Computed values

r2SCAN ΔSCF on r2SCAN+rVV10 geometries run on monoclinic ZrO2(-111) hydroxylated to 4.5 bridged OH groups/nm², Si atom (in SiH2; bonded to 2 H, and to 2 O and Zr of the surface) of reacted SiH2I2 (split into SiH2 (on O and Zr), I (on Zr) and I (with no bond to the surface)), θ = 0.75 nm⁻² (remark: its lab check passed, but had no case like this; other products may be lower) finished: core-level Si 2p3/2 binding energy (from the vacuum level of the adsorbate-free surface, calibrated to one measured line) = 106.51 eV
transition-state theory on ωB97M-V//r2SCAN+rVV10 run on dried amorphous SiO2, with strained, exposed Si and 1.4 free OH per nm², reaction O-H* + PCl3 → O-PCl2* + HCl, 1.45 nm² cell, gas at 10 Pa (remark: r2SCAN+rVV10 missed its lab check on sticking probabilities; one patch of a glass that a learned potential made; the slab has a lower form; with estimated vibrations) finished: log10 of the rate constant of the reaction from the adsorbed state in s⁻¹ (250 °C) = -3.2
ωB97M-V//ωB97X-D3(BJ) run on formation of MoO2(SiCl3)Cl from MoO2Cl2 and SiCl2 via gas-phase insertion (remark: this method missed its lab check on transition metals' reaction enthalpies; a species has a lower, rearranged form) finished: reaction enthalpy at 298 K = -112.2 kJ/mol, Gibbs energy of reaction at 100 °C and 1 bar = -50.2 kJ/mol, Gibbs energy of reaction at 200 °C and 1 bar = -32.3 kJ/mol, Gibbs energy of reaction at 300 °C and 1 bar = -14.4 kJ/mol, Gibbs energy of reaction at 400 °C and 1 bar = 3.6 kJ/mol
rev-vdW-DF2 run on reaction Ni(cyclo[CCHCHCHCH])(Cp)* → Ni(Cp)* + cyclo[CCHCHCHCH]* on Al/Ni-terminated NiAl(110) (remark: this method missed its lab check; the saddle has no imaginary mode on a rigid slab) finished: activation barrier from the adsorbed reactant = 0.46 eV